{"formula": "orthorhombic Al7 In1 O48 Ta16", "sg": "Fmmm, orthorhombic", "xc": "r2SCAN", "density [g/cm³]": 8.40, "energy above competing phases [meV/atom]": 66, "cohesive energy [eV/atom]": 7.05}
{"formula": "orthorhombic CaSnO3 (calcium metastannate)", "sg": "Cmcm, orthorhombic", "observed": "CaSnO3 (perovskite type, Pnma): density 5.572 g/cm³ (X-ray cell volume)", "xc": "r2SCAN", "density [g/cm³]": 5.64, "energy above competing phases [meV/atom]": 32, "cohesive energy [eV/atom]": 5.21}
{"formula": "rhombohedral LiSbO3 (lithium metaantimonate)", "sg": "R-3, rhombohedral", "xc": "r2SCAN", "density [g/cm³]": 5.18, "energy above competing phases [meV/atom]": 30, "cohesive energy [eV/atom]": 4.35}
{"formula": "La4BiTe3", "sg": "I4/mmm", "xc": "r2SCAN+rVV10", "density [g/cm³]": 6.93, "energy above competing phases [meV/atom]": 0, "cohesive energy [eV/atom]": 5.09, "states at Fermi level [per eV per atom]": 0.57}